First-principles data

| Crystal | Symmetry | Functional | Hole mass (harmonic mean over directions) [m_e] |
|---|---|---|---|
| Cd3Al3SbAs2Se3 | Cm | AM05 | 0.200 |